DFT results

With PBE, we obtain for rhombohedral Ga<sub>7</sub>P<sub>5</sub>As<sub>2</sub> [R3m] (-1.5% equibiaxial strain in (10-10)) a unit-cell edge length c of 66.55 Å, a mass density of 4.443 g/cm³, an average nearest-neighbor distance of 2.372 Å, a shortest P–X distance (X in the first shell) of 2.356 Å, a maximum distance from P to its first-shell neighbors of 2.400 Å and a lattice strain Δd/d<sub>0</sub> of the (10-10) planes of 0.840 %.
With r2SCAN+D3(BJ), we obtain for tetragonal hydrogen chloride (HCl) [I4mm] (pressurized to 2 GPa) a unit-cell edge length c of 4.938 Å, a mass density of 1.878 g/cm³, an average nearest-neighbor distance of 1.284 Å, a shortest Cl–X distance (X in the first shell) of 1.284 Å and a maximum distance from Cl to its first-shell neighbors of 1.284 Å. When HCl (β, Fm-3m) at ambient pressure is measured, the density is 1.47 g/cm³ (107 K).
With PBEsol, we obtain for tetragonal CoMnK<sub>2</sub>F<sub>6</sub> [P4/mmm] (+2.4% [100] uniaxial strain) (remark: not the ground state) a unit-cell edge length c of 8.222 Å, a mass density of 3.669 g/cm³, an average nearest-neighbor distance of 2.192 Å, a shortest Co–X distance (X in the first shell) of 2.019 Å, a maximum distance from Co to its first-shell neighbors of 2.086 Å and a mean transverse strain ε<sub>trans</sub> of -0.778 %.
With PBE, we obtain for rhombohedral HgLi<sub>2</sub>Si<sub>2</sub>O<sub>6</sub> [R-3] (remark: doubtful) a unit-cell edge length c of 17.87 Å.